WC run on ZrVCo (Imma) (remark: doubtful: it includes the strain energy of another functional's geometry) finished: energy relative to the composition-weighted average of V2Co and Zr2Co in their I4/mcm forms = -69.15 meV/atom